First-principles data

Task: estimate the DFT-HSE06 result for the oxygen-vacancy–hydrogen complex near the interface of SiO2-capped polar GaN (2.5 Å into the amorphous SiO2 from interface 1, the Ga face, (0001), of GaN against SiO2) (remark: one site in one model; the defect moves or rebonds away from this site; the passivant doesn't stay bonded at the defect; not checked against measurements).
Answer: E_b(H) at constant q = +2 (vs. free H atom, E_b > 0 means bound) 1.82 eV, E_b vs. free H atom (E_F = E_V of GaN, positive when bound) 4.56 eV and H binding energy relative to the gas-phase atom (positive when bound, E_F midway between the VBM and CBM of GaN) 3.12 eV

Q: What does r2SCAN+rVV10 give for the etch step (*N)2(*NH)SiF + HF(g) + NH3(g) → (*N)2SiF2 + *NH2 + NH3(g) (HF breaking the Si-N back bond (to *NH), with NH3 as the proton's relay) on a-Si3N4 surface at coverages of 4.3 nm⁻² for NH2 and 4.3 nm⁻² for NH (at the Si that starts bonded to F at 1.61, N at 1.70, N at 1.78 and N at 1.82 Å, whose 1.70 Å bond breaks, 1.16 nm² cell) (remark: one patch of a glass that a learned potential made; one site of one small amorphous model; other bonds change too; the saddle covers only a later part of the step; the saddle may be that of another motion; the surface is metastable, as it has a lower form)?
A: The dipole change Δμ per cell along the outward surface normal (TS minus starting surface) is -0.33 e Å, the TS Hirshfeld charge (reacting Si atom) is 0.56 e and the TS Hirshfeld charge (reacting F atom) is -0.19 e.

Q: What does DFT-r2SCAN give for an O atom (bonded to 4 In; 3.75 Å from the defect) at interstitial H (charge +1; as a hydroxyl; nearest metals In at 2.6 Å, Zn at 2.6 Å, In at 2.6 Å, In at 2.7 Å and In at 3.2 Å) in amorphous In-Zn oxide (In:Zn = 1:1) (remark: not checked against measurements; a learned potential made the glass; without the cell's charged background, about 0.2 eV higher per unit of positive charge; with the core hole its sign may differ)?
A: The initial-state O 1s core-level binding energy shift relative to the O average in the defect-free film is -0.07 eV and the initial-state contribution to the O 1s binding energy shift, referenced to the same atom with no defect present is -0.26 eV.

Task: estimate the r2SCAN-D4//ωB97X-D3(BJ) result for the gas-phase oxidative addition Mo(EtCp)2 + CH4 → MoH(EtCp)2(CH3) (remark: the same calculation in ωB97M-V missed its lab check on activation energies).
Answer: ΔH‡(298 K) relative to separated reactants on the triplet surface 153.4 kJ/mol

Task: estimate the HISS result for substitutional F at the O site in a-InGaZnO with In:Ga:Zn = 1:2:1 (at an O site originally bonded to Zn at 1.93 Å, Zn at 1.94 Å, Zn at 2.01 Å, Ga at 2.02 Å) (remark: a learned potential made the glass; not checked against measurements; one site in one model).
Answer: Fermi level, counted upwards from the conduction band minimum, at which the ion takes two electrons and parts into a neutral O vacancy and a distant ion (charge +1) 0.46 eV

Q: What does rev-vdW-DF2 give for the reaction Cu(acac)2(g) → Cu(s) + 3/2 Hacac(g) + 1/2 CH2CO(g) + 1/2 C2H2(g) + 1/2 CO(g) (Hacac: acetylacetone (enol), acac: acetylacetonate) (remark: this method missed its lab check, putting depositions too far uphill)?
A: The ΔE_el for the reaction is 1.64 eV, the reaction free energy ΔG(T = 200 °C, p_i = 1 bar for each gas) is -0.11 eV, the reaction free energy ΔG(T = 300 °C, p_i = 1 bar for each gas) is -0.43 eV and the reaction free energy ΔG(T = 400 °C, p_i = 1 bar for each gas) is -0.75 eV.

Task: estimate the PBE0-D3(BJ)//ωB97X-D3(BJ) result for the gas-phase protolysis Ru(Me-amd)2(CO)2 + H2O2 → Ru(Me-amd)(OOH)(CO)2 + HMe-amd (HMe-amd: N,N'-dimethylacetamidine, Me-amd: N,N'-dimethylacetamidinate) (remark: the same calculation in ωB97M-V missed its lab check on activation energies; the saddle lies below the separated products).
Answer: ΔH‡ (298 K, singlet path, vs. separated reactants) 22.5 kJ/mol

Task: estimate the transition-state theory on ωB97M-V//r2SCAN+rVV10 result for the etch step *OH + *OH → *O + H2O(g) (H2O forming from OH and a neighbouring OH; once the site has reacted with 2 HBr) on unpassivated NiO(100) surface (1.38 nm² cell) (remark: not checked against measurements; no Hubbard U; the initial surface may have a lower form).
Answer: log10 of the rate constant for crossing the barrier (in s⁻¹) at 25 °C -22.0, log10 of the rate constant for crossing the barrier (in s⁻¹) at 250 °C -6.9 and log10 of the rate constant for crossing the barrier (in s⁻¹) at 600 °C 1.1

Q: What does r2SCAN with a full core hole give for an O atom (neighbours Ga at 1.85 Å (which has 4 O), Ga at 1.99 Å (5 O), In at 2.25 Å (6 O)) in amorphous In-Ga oxide (In:Ga = 1:5) (defect-free, quenched sample 4, 1 eV broadening, energy scale calibrated to ZnO's measured peak) (remark: not checked against measurements; a learned potential made the glass)?
A: The oxygen K-edge photoabsorption cross section at peak 1 of 4 is 0.94 Mb, the O K-edge XAS peak cross-section (peak 2 of 4) is 0.70 Mb, the O K-edge XANES peak cross-section (peak 3 of 4) is 0.81 Mb and the peak absorption cross section σ_peak at the oxygen K edge (4th peak out of 4) is 0.36 Mb.

Q: What does HSE06 on r2SCAN geometries give for an O atom (neighbours In at 2.05 Å (which has 4 O), In at 2.09 Å (5 O), In at 2.10 Å (6 O); 2.91 Å from the defect) at an O vacancy (charge 0; the missing O was bonded to 4 In; nearest metals In at 1.9 Å, In at 2.1 Å, In at 2.3 Å, In at 2.8 Å and In at 3.9 Å) in amorphous In2O3 (remark: such values missed their lab check; a learned potential made the glass; the structure isn't a minimum in HSE06; it may ionize in a larger cell; the sign means little, as η is near 1)?
A: The C_Q(¹⁷O) is 4.68 MHz and the quadrupolar asymmetry parameter η_Q is 0.98.

Q: What does PBEsol on HSE06 geometries give for an O vacancy with added N (charge 0; spin moment 1 μB; 1.4 Å into the amorphous Al2O3 from the interface; nearest its centre are N at 0.0 Å, Al at 1.8 Å and Al at 1.9 Å) in a stack of amorphous InGaZnO4 with an amorphous Al2O3 overlayer (remark: atoms' shifts narrowly missed their lab check; one small model of the interface)?
A: The defect-induced ΔE_B(O 1s) (initial state, averaged over 2 atoms 2.9 Å from the defect center, higher of 2 distinct values there) is 0.03 eV, the initial-state contribution to the defect-induced O 1s binding-energy shift ΔE_B of an individual atom 3.0 Å from the defect center (algebraically lower of 2 distinct shifts at that distance) is -0.08 eV, the initial-state O 1s core-electron binding energy shift (ΔCEBE) induced by the defect on one atom lying 3.0 Å from its centre, the higher in value of 2 classes at that radius is 0.00 eV, the Al 2p ΔBE due to the defect (initial state, single atom, r = 3.2 Å from the defect centre) is -0.04 eV, the O 1s ΔBE due to the defect (initial state, single atom, r = 3.3 Å from the defect centre) is 0.13 eV and the O 1s ΔBE due to the defect (initial state, single atom, r = 3.5 Å from the defect centre) is 0.01 eV.

Q: What does DFT-r2SCAN give for monolayer AgAlP2Se6 with a CuInP2S6-type structure (in a form with no polar shift, on the polar form's lattice) (remark: not checked against measurements; it has no polar well)?
A: The relative energy with respect to the polar structure is -0.01 meV per 10-atom cell.

Q: What does PBEsol ΔSCF on r2SCAN+rVV10 geometries give for a C atom (in C2H6Al; bonded to 3 H and Al, and to Ga of the surface) of reacted AlMe3 (split into C2H6Al (on Ga and O) and CH3 (on Ga)) on bare β-Ga2O3(010) (coverage 0.73 per nm²) (remark: not checked against measurements; the surface is metastable, as it has a lower form; other products may be lower)?
A: The C 1s photoelectron binding-energy shift ΔE_b, taking C bonded to 3 H and Al in gaseous (CH3)3Al as zero is 1.14 eV.

Task: estimate the HSE06 on r2SCAN geometries result for a Ga atom (neighbours O at 1.82, 1.83 and 1.84 Å; H at 1.59 Å; nearest metal In at 2.84 Å; 1.59 Å from the defect) at an O vacancy holding one H (charge +1; as H on metal; the missing O was bonded to 2 In, 1 Ga and 1 Zn; nearest metals Ga at 1.8 Å, Zn at 2.3 Å, In at 2.6 Å, In at 2.9 Å and In at 3.1 Å) in non-crystalline In–Ga–Zn oxide with [In]:[Ga]:[Zn] = 3:1:1 (remark: such values missed their lab check; a learned potential made the glass).
Answer: ⁷¹Ga NMR quadrupolar coupling parameter C_Q 16.9 MHz and quadrupolar asymmetry parameter η_Q 0.36

Task: estimate the LAK on r2SCAN geometries result for an O atom (of a hydroxyl; neighbours Zn at 1.93 Å (which has 4 O), Zn at 2.19 Å (5 O), In at 2.44 Å (6 O); H at 0.986 Å; 0.99 Å from the defect) at interstitial H (charge -1; as a hydroxyl; nearest metals Zn at 2.5 Å, Zn at 2.6 Å, In at 2.7 Å, In at 2.8 Å and In at 2.9 Å) in amorphous In-Zn-O with In:Zn = 2:1 (remark: such values missed their lab check; a learned potential made the glass; metals trap two of the electrons, and in HSE06 such forms are almost never as stable as charge +1; includes a lasting rearrangement of the glass).
Answer: C_Q(¹⁷O) -4.72 MHz and quadrupolar asymmetry parameter η_Q 0.69

Task: estimate the r2SCAN+rVV10 result for a single H adatom on clean InAs(110) (remark: this method missed its lab check on barriers; the search for paths was incomplete; the program warned about an electronic state).
Answer: E_d (hopping, second easiest direction) 1.190 eV

Task: estimate the HSE06 on r2SCAN geometries result for a Ga atom (bonded to 4 O; 3.06 Å from the defect) at interstitial H (charge +1; as a hydroxyl; nearest metals Zn at 2.3 Å, Zn at 2.5 Å, Zn at 2.8 Å, Ga at 3.1 Å and Zn at 3.1 Å) in non-crystalline In–Ga–Zn oxide with [In]:[Ga]:[Zn] = 3:1:2 (remark: such values missed their lab check; a learned potential made the glass).
Answer: ⁷¹Ga NMR quadrupolar coupling parameter C_Q 18.1 MHz

Q: What does HSE06 on r2SCAN geometries give for an H atom (neighbours Ga at 1.56 Å (which has 3 O), Zn at 1.98 Å (4 O); nearest O at 2.17 and 2.59 Å) at an O vacancy holding one H (charge 0; as H on metal; the missing O was bonded to 1 In, 2 Ga and 1 Zn; nearest metals Zn at 1.7 Å, Ga at 1.9 Å, Ga at 2.3 Å, In at 2.7 Å and Ga at 3.2 Å) in non-crystalline In–Ga–Zn oxide with [In]:[Ga]:[Zn] = 1:3:6 (remark: not checked against measurements; a learned potential made the glass; it may ionize in a larger cell; this form is never the stable one in HSE06)?
A: The isotropic ¹H HFCC is 9.7 MHz, the smallest-magnitude principal value of the ¹H hyperfine tensor is 7.9 MHz, the A_mid(¹H) (hyperfine principal value of intermediate magnitude) is 9.3 MHz and the largest-magnitude principal value of the ¹H hyperfine tensor is 12.0 MHz.

Task: estimate the RPBE//rev-vdW-DF2 result for the reaction SiH2I2* → SiH2I* + I* on Mo(110) (remark: it probably has a faster way to split; no saddle, as the path falls straight to the products; a reactant or product has no intact minimum; further bonds break past the saddle).
Answer: highest energy on the proposed pathway, relative to the vapor-phase reactant -0.10 eV

Task: estimate the DFT-HSE06 result for a complex of interstitial H and a single vacancy (H_i–Vac_Ge) in diamond-cubic Ge [Fd-3m] (at the measured lattice, charge 0, spin 1/2, about Cs symmetry, nucleus: Ge with 4 Ge at 2.45 to 2.47 Å, 4.17 Å from the atom with the most spin, mean of 2 alike) (remark: probably depends on the cell's size; sensitive to the k-mesh; rough, as it's sensitive to the k-mesh; the isotropic part lacks core polarization).
Answer: isotropic ⁷³Ge hyperfine constant -6.89 MHz and b(⁷³Ge) (hyperfine tensor with A∥ = a + 2b) -2.51 MHz

Task: estimate the DFT-r2SCAN result for an Ag-for-Hf substitution (Ag_Hf) in ordered Hf0.5Zr0.5O2 [Pc] (polar orthorhombic phase, Hf and Zr in alternate (001) planes, charge -1, atom: O with 2 Zr at 2.06 to 2.17 Å, 1 Hf at 2.09 Å and 1 Ag at 2.58 Å, 2.6 Å from the defect).
Answer: ground-state partial charge on oxygen from Bader analysis -1.31 e and Bader charge difference Δq of O (defective minus pristine crystal) 0.03 e

Q: What does rev-vdW-DF2//r2SCAN+rVV10 give for the etch step (*GeH)(*Si)2SiH + Cl2(g) → (*Si)2SiHCl + *GeHCl (Cl2 breaking the Si-Ge dimer bond) on Si0.5Ge0.5(100)-(2×1), with one H on each dimer atom (at the Si that starts bonded to H at 1.49, Si at 2.35, Si at 2.36 and Ge at 2.46 Å, whose 2.46 Å bond breaks, 1.22 nm² cell) (remark: not checked against measurements; one random arrangement of the alloy; the molecule's second half may instead land elsewhere or escape)?
A: The energy of the product state with respect to the non-interacting reactants is -3.03 eV.

Task: estimate the binary-encounter-Bethe (BEB) theory on G0W0 levels//ωB97X-D3(BJ) result for gaseous SnH3(OMe) (name: trihydrido(methoxo)tin) (remark: not checked against measurements).
Answer: total electron ionization cross section at 100 eV 9.62 Å², total electron ionization cross section at 200 eV 7.51 Å², total electron ionization cross section at 500 eV 4.35 Å² and total electron ionization cross section at 1000 eV 2.62 Å²

Task: estimate the r2SCAN+rVV10 result for Pca2₁ HfO2 with 6.25% La on cation sites, compensated by vacancies on 1.56% of O sites ((001) film at -3% biaxial strain, one quasi-random Hf30La2O63 cell, uniform polarization reversal with the polar and spacer layers swapping roles).
Answer: V‡ per cation site 32.40 Å³ and calculated energy band gap (at the transition state) 4.13 eV

Task: estimate the LAK on r2SCAN geometries result for an O atom (neighbours Zn at 1.95 Å (which has 4 O), Zn at 2.06 Å (4 O), In at 2.13 Å (5 O), In at 2.26 Å (4 O); 3.2 Å from the defect) at an O vacancy holding one H (charge 0; as H on metal; the missing O was bonded to 2 In and 1 Ga; nearest metals Ga at 2.0 Å, In at 2.3 Å, In at 2.9 Å, Ga at 3.0 Å and In at 3.5 Å) in low-density amorphous InGaZnO4 (5.24 g/cm³) (remark: not checked against measurements; a learned potential made the glass; it may ionize in a larger cell; this form is never the stable one in HSE06).
Answer: isotropic ¹⁷O hyperfine constant a_iso -104 MHz, ¹⁷O HFC tensor principal value of least magnitude -96.0 MHz, ¹⁷O hyperfine tensor eigenvalue of second-largest magnitude -96.0 MHz and principal value of A(¹⁷O) with the largest magnitude -121 MHz

Q: What does r2SCAN+rVV10 give for the reaction Si-O + H2S → Si-SH + H-O of one molecule with one Si-O bond in organosilicate glass (SiCOH) with one methyl group to each Si (modelled as Si22C22O33H66) (at one 1.65 Å bond picked for a low product, with the attacked Si bonded to 3 O and 1 C, and the leaving O to 2 Si at an angle of 128° to the bond, with the molecule beside it, before it reacts) (remark: the glass is a bond-switching model)?
A: The distance of the departing oxygen atom from the attacked silicon atom is 1.65 Å, the interatomic distance from the attacked Si center to the S of the reacting molecule is 4.46 Å, the distance between the S of the molecule and the transferred H is 1.34 Å and the O(leaving)–H(transferred) distance is 2.78 Å.

Task: estimate the DFT-HSE06 result for Cl on C's site next to Sc on Si's site in 4H-SiC [P63mc] (4H polytype, charge +1, spin 1/2, on the quasi-cubic site of C and the quasi-cubic site of Si, about Cs symmetry).
Answer: combined contribution of all carbon atoms to the net spin magnetisation 0.25 electrons, combined contribution of all chlorine atoms to the net spin magnetisation 0.02 electrons, combined contribution of all scandium atoms to the net spin magnetisation 0.00 electrons and combined contribution of all silicon atoms to the net spin magnetisation 0.72 electrons

Q: What does DFT-r2SCAN give for a complex of interstitial H and a Be-for-B substitution (H_i–Be_B) in BN [F-43m] (charge 0, Cs symmetry, local vibrational mode: the 2nd highest of 2, a bend or wag of H across its bond to N)?
A: The harmonic vibrational wavenumber is 1738 cm^-1, the harmonic LVM frequency ω after D-for-H substitution at the defect is 1340 cm^-1 and the harmonic vibrational frequency with one ¹⁴N atom 1.02 Å from the defect's H replaced by ¹⁵N is 1734 cm^-1.

Task: estimate the DFT-r2SCAN result for tin-doped AlAs (F-43m) with a dopant concentration of 3.4×10²⁰ atoms/cm³ (1.56% of the aluminum replaced) (periodic array of neutral dopants, at the undoped r2SCAN lattice) (remark: not checked against measurements).
Answer: average relative change in lattice parameter for an unconstrained cell 0.107 %, linear lattice strain per unit dopant concentration 3.15 Å³ and calculated E_g(strained) − E_g(unstrained) for the dopant-induced lattice strain alone 0.005 eV

Q: What does transition-state theory with Eckart tunneling on PW6B95-D3(BJ)//ωB97X-D3(BJ) give for the gas-phase formation of SnH3(CH3) and CH4 from SnH2(CH3)2 and H2 by protonolysis (remark: the same calculation in ωB97M-V missed its lab check on rates)?
A: The base-10 logarithm of the limiting high-pressure rate constant k_∞ in cm³ molecule⁻¹ s⁻¹ at 100 °C is -48.1, the base-10 logarithm of the limiting high-pressure rate constant k_∞ in cm³ molecule⁻¹ s⁻¹ at 200 °C is -41.4, the base-10 logarithm of the limiting high-pressure rate constant k_∞ in cm³ molecule⁻¹ s⁻¹ at 300 °C is -36.4 and the base-10 logarithm of the limiting high-pressure rate constant k_∞ in cm³ molecule⁻¹ s⁻¹ at 400 °C is -32.8.

Q: What does PBEsol ΔSCF on r2SCAN+rVV10 geometries give for a C atom (bonded to 3 H and C; one of 8 alike) of intact adsorbed Ti(OiPr)4 on amorphous Al2O3 with 7.2 OH per nm² (coverage 0.45 per nm²) (remark: not checked against measurements; one small patch, and a learned potential made the glass; the surface is metastable, as it has a lower form; a bond of the surface opens)?
A: The core-level C 1s binding-energy shift (relative to C bonded to 3 H and C in gaseous Ti(OiPr)4) is -0.09 eV.

Q: What does dielectric-dependent r2SCAN hybrid on r2SCAN geometries give for Be interstitial at a threading edge dislocation in gallium nitride (GaN) [P6_3mc] (Burgers vector 1/3⟨11-20⟩, line along [0001], glide plane (1-100), core structure: 8 ring, one defect per 10.4 Å of line) (remark: the same calculation in r2SCAN missed its lab check in Si; the clean core has a lower form, which was corrected for; the core shifts or is rebuilt, so it depends on the defects' spacing)?
A: The binding energy to the dislocation (positive = attractive) for a mid-gap Fermi level, charge state 0 at the core and +2 in the bulk is 4.65 eV.